First-principles data

| Crystal | Case | Theory | Remark | Result |
|---|---|---|---|---|
| amorphous TiO2 with 4.1 OH per nm² | reaction O-H* + MoO2Br2 → O-MoOBr2(OH)*, 1.46 nm² cell | rev-vdW-DF2//r2SCAN+rVV10 | not checked against measurements; one patch of a glass that a learned potential made | ΔE_rxn (separated reactants → adsorbed products) -0.93 eV |
| amorphous In-Ga-Zn-O (In:Ga:Zn = 2:2:1) | O atom (bonded to 2 In and 1 Ga; 3.28 Å from the defect) at interstitial H (charge +1; as a hydroxyl; nearest metals Ga at 2.4 Å, In at 2.5 Å, Zn at 2.8 Å, Ga at 2.9 Å and In at 3.4 Å) | r²SCAN | not checked against measurements; a learned potential made the glass; without the cell's charged background, about 0.2 eV higher per unit of positive charge; with the core hole its sign may differ | O 1s XPS binding energy shift (initial-state approximation) referenced to the mean of all O sites in the defect-free film -0.62 eV; ΔE_B(O 1s, initial state) with respect to the same site in the defect-free cell 0.01 eV |